transfer of one iodine atom from CH3CH2I* to the surface, leaving C2H5*, on Ru(0001) initially covered with 1.9 Cp rings/nm², slab cell with a surface area of 1.59 nm²; r²SCAN+rVV10//rev-vdW-DF2 (remark: the same calculation in rev-vdW-DF2 missed its lab check on clean surfaces' barriers; further bonds break past the saddle); energy barrier for the surface reaction from the adsorbed initial state: 0.12 eV; reverse Ea relative to isolated adsorbed products: 1.74 eV